Calculated properties

* IGZO (P2/m), defect pair of a Li substitutional on Zn and a Sn substitutional on Ga, Ga and Zn ordered in rows, charge 0, atom: Li with 5 O at 1.92 to 2.47 Å, part of the defect: PBEsol ΔSCF on r2SCAN geometries (remark: such values missed their lab check, which had only other elements) Li 1s BE shift referenced to the lithium-on-zinc defect with charge -1 0.49 eV
* wurtzite zinc oxide, defect pair of a Li substitutional on Zn and the O vacancy, charge -1, atom: Li with 3 O at 1.90 to 1.91 Å, part of the defect: r2SCAN ΔSCF (remark: such values missed their lab check, which had only other elements) Li 1s BE shift referenced to the lithium-on-zinc defect with charge -1 0.50 eV, initial-state contribution to the Li 1s core-level shift relative to substitutional Li on the Zn site in charge state -1 0.62 eV, core-hole screening contribution to the Li 1s binding-energy shift with respect to substitutional Li_Zn with charge -1 -0.12 eV